Simulation summary

Compound	Symmetry	Method	Remark	Result	experiment
rock salt NaCl	-	r2SCANh	-	transverse optical phonon frequency at the Γ point 173 cm⁻¹	zone-centre TO phonon 162 cm⁻¹ (rock-salt, single crystal, from assignment of second-order Raman spectra)
zinc-blende GaAs	F-43m	PBE+D3	-	transverse optical phonon frequency at the Γ point 264 cm⁻¹	zone-centre TO phonon 8.1 THz
rock salt MnO	Fm-3m	r2SCAN0	-	transverse optical phonon frequency at the Γ point 274 cm⁻¹	zone-centre TO phonon 262 cm⁻¹ (main resonance of two-oscillator fit, IR reflectivity oscillator fit)
corundum-type Mg4Ta2O9	-	PBE+D3	the highest polar mode's	transverse optical phonon frequency at the Γ point 747 cm⁻¹	-
rutile SnO2	P42/mnm	PBE0	the highest polar mode's	transverse optical phonon frequency at the Γ point 600 cm⁻¹	-
wurtzite AlN	-	HSEsol	the highest polar mode's	transverse optical phonon frequency at the Γ point 688 cm⁻¹	zone-centre TO phonon 670 cm⁻¹ (hexagonal, single crystal, E1, infrared spectroscopy)
chalcopyrite CuFeS2	-	r2SCAN+D4	the highest polar mode's	transverse optical phonon frequency at the Γ point 368 cm⁻¹	-
rock-salt SrS	Fm-3m	DFT-LDA	-	transverse optical phonon frequency at the Γ point 193 cm⁻¹	zone-centre TO phonon 185 cm⁻¹
matlockite-type BiOCl	-	r2SCAN+D3	the highest polar mode's	transverse optical phonon frequency at the Γ point 488 cm⁻¹	-
rock-salt LiBr	Fm-3m	PET-MAD, harmonic, on a structure that the potential relaxed and DFT didn't	-	transverse optical phonon frequency at the Γ point 158 cm⁻¹	zone-centre TO phonon 170.9 cm⁻¹ (300 K)
spinel CdCr2O4	-	PBE+D3	the highest polar mode's	transverse optical phonon frequency at the Γ point 575 cm⁻¹	-
orthorhombic GdFeO3	-	RPBE	the highest polar mode's	transverse optical phonon frequency at the Γ point 484 cm⁻¹	-
zinc blende GaN	F-43m	revPBE+D3	-	transverse optical phonon frequency at the Γ point 539 cm⁻¹	zone-centre TO phonon 555 cm⁻¹ (zincblende, 298 K, Raman)
CoTiO3	R-3	revPBE+D3	D3 may have made this false; the highest polar mode's	transverse optical phonon frequency at the Γ point 639 cm⁻¹	-
double perovskite Ba2MgWO6	-	HSEsol	the highest polar mode's	transverse optical phonon frequency at the Γ point 613 cm⁻¹	-
tetragonal Na3SbS4	P-421c	BLYP	the highest polar mode's	transverse optical phonon frequency at the Γ point 342 cm⁻¹	-
BiCu3S3	P212121	revPBE	the highest polar mode's	transverse optical phonon frequency at the Γ point 314 cm⁻¹	-
NaCl-type YbS	-	revPBE	-	transverse optical phonon frequency at the Γ point 200 cm⁻¹	zone-centre TO phonon 203 cm⁻¹ (77 K, IR)
YbTe	Fm-3m	HSE06+D3	-	transverse optical phonon frequency at the Γ point 120 cm⁻¹	zone-centre TO phonon 98 cm⁻¹ (IR)
delafossite LaCuO2	R-3m	PBE0	the highest polar mode's	transverse optical phonon frequency at the Γ point 609 cm⁻¹	-
normal spinel MgAl2O4	-	r2SCAN meta-GGA	the highest polar mode's	transverse optical phonon frequency at the Γ point 680 cm⁻¹	-
orthorhombic ZrSnS3	Pnma	B3LYP	it relaxed far from the starting structure; the highest polar mode's	transverse optical phonon frequency at the Γ point 324 cm⁻¹	-
Cs2AgBiBr6	Fm-3m	r2SCAN+D3	the highest polar mode's	transverse optical phonon frequency at the Γ point 146 cm⁻¹	-
xenotime YPO4	I41/amd	r2SCAN+D4	the highest polar mode's	transverse optical phonon frequency at the Γ point 1063 cm⁻¹	-
bismuthinite (Bi2S3)	-	r2SCAN0	the highest polar mode's	transverse optical phonon frequency at the Γ point 325 cm⁻¹	-
cubic SrF2	-	vdW-DF-cx	-	transverse optical phonon frequency at the Γ point 214 cm⁻¹	zone-centre TO phonon 219 cm⁻¹ (fluorite, 298 K)
NaCl-type SnTe	-	r2SCAN+D4	negative for an imaginary frequency, so the structure is unstable in this method	transverse optical phonon frequency at the Γ point -37.6 cm⁻¹	zone-centre TO phonon 3.2 meV (rock salt, 4 K)
cubic CdO	Fm-3m	HSEsol	-	transverse optical phonon frequency at the Γ point 267 cm⁻¹	zone-centre TO phonon 32.5 meV
rock salt PbTe	-	revTPSS	-	transverse optical phonon frequency at the Γ point 43.5 cm⁻¹	zone-centre TO phonon 32 cm⁻¹
wurtzite BeO	-	revPBE	the highest polar mode's	transverse optical phonon frequency at the Γ point 688 cm⁻¹	zone-centre TO phonon 678 cm⁻¹ (wurtzite, A1, Raman spectroscopy)
rutile MnF2	P42/mnm	DFT (PBEsol)	the highest polar mode's	transverse optical phonon frequency at the Γ point 347 cm⁻¹	-
α-Sn	Fd-3m	RPBE	-	transverse optical phonon frequency at the Γ point 167 cm⁻¹; LO phonon frequency at Γ 167 cm⁻¹	zone-centre TO phonon 196 cm⁻¹ (α (diamond structure), 298 K, degenerate with LO), zone-centre LO phonon 6 THz, or 200 cm⁻¹ (α, 90 K, inelastic neutron scattering)